{"formula": "Hf4InC2As", "sg": "P-6m2", "case": "(11-20) surface, 8.3 Å film", "xc": "BEEF-vdW", "work function [eV]": 3.8}
{"formula": "SrMnGe", "sg": "P4/nmm", "case": "(100) facet, 9.9 Å slab", "xc": "HSE", "remark": "doubtful", "work function [eV]": 2.9}
{"formula": "CaNiPN", "sg": "P4/nmm", "case": "(100) facet, 10.9 Å slab", "xc": "HSEsol", "work function [eV]": 3.3}
{"formula": "Ag5Al", "sg": "Cmmm", "case": "(010) surface, 12.1 Å film", "xc": "HSE", "work function [eV]": 4.1}